First-principles data

Crystal; System; Functional; Rise of the O (at 4.71 fs) [Å]; Rise of the O (at 9.97 fs) [Å]; Rise of the O (at 15.22 fs) [Å]; Rise of the O (at 22.88 fs) [Å]; Rise of the O (at 31.93 fs) [Å]; Rise of the O (at 42.42 fs) [Å]
(100) surface of TiN, initially bare, where 11.2 N per nm² are each replaced by 2 O; recoil ejection of O from the surface, one trajectory with 11.31 eV imparted along the outward normal to O lying 0.08 Å below the uppermost atom and held to the surface by 2 O-Ti bonds, 0.71 nm² surface cell at 0 K; r2SCAN molecular dynamics; 0.54; 1.07; 1.51; 2.03; 2.54; 3.02